Q: What does r²SCAN give for a neutral Pb-on-Cd antisite in Na2CdPb in F-43m (32-atom cell, from the pure elements)?
A: The formation energy is 0.43 eV.